Calculated properties

Q: What does r2SCAN give for near-interfacial oxygen vacancy in the GeO$_2$/Ge(001) system (in a-GeO$_2$ 0.1 Å from interface 2, at a site bound to 2 Ge, Fermi energy at the Ge valence-band edge, against the isolated O$_2$ molecule) (remark: one site in one model; not checked against measurements)?
A: The formation energy, charge state 0 is 2.80 eV, the formation energy, charge state -1 is 4.34 eV and the formation energy, charge state -2 is 4.73 eV.